formula & symmetry & case & functional & remark & result \\
\hline
hexagonal VN (vanadium nitride) & P6̄m2 & one F atom captured by the V monovacancy & PBEsol on rescaled r2SCAN geometries & not checked against measurements & log10 of the vacancy-to-host-atom ratio at which half of the fluorine is trapped at 100 °C -36.3; log10 of the vacancy-to-host-atom ratio at which half of the fluorine is trapped at 400 °C -20.6; log10 of the vacancy-to-host-atom ratio at which half of the fluorine is trapped at 800 °C -13.3 \\
HfO2 & Pca21 & Si on Hf's site next to Si on Hf's site, charge -1, spin 1/2, about C1 symmetry, nucleus: O with 3 Hf at 2.05 to 2.19 Å, 2.74 Å from the atom with the most spin & HSE & this charge is never the stable one; the electron may be partly the host's own & p-orbital spin population in the atom's PAW sphere 0.013 electrons \\